Compound & Symmetry & Method & Result \\
\hline
BaTe$_2$O$_5$ & P2$_1$/c & r²SCAN & calculated VBM–CBM gap 3.4 eV \\
CdAgTlSe$_2$ & P2/m & r²SCAN, of the electrons alone, at long wavelengths & Δn 0.116; refractive index n 3.040 \\
AlNaP$_2$S$_6$ & Fdd2 & r²SCAN & E$_f$ -0.8 eV/atom \\
SnInLi$_2$ & F$\bar{4}$3m & r²SCAN & atomic volume 22 A^3/atom \\
Tc$_7$MoZr$_2$Sc$_2$ & Pmmm & r²SCAN & magnetization M 0.0 Bohr magnetons per atom \\
Sr$_2$Li$_3$I$_7$ & C2/m & r²SCAN+rVV10 & magnetization M 0.0 Bohr magnetons per atom \\
PtBa$_4$ & Im$\bar{3}$m & r²SCAN & magnetization M 0.0 Bohr magnetons per atom \\
SrAc2S2F4 & I4/mmm & HSE06 & calculated smallest valence-to-conduction band separation at the same k-point 3.13 eV \\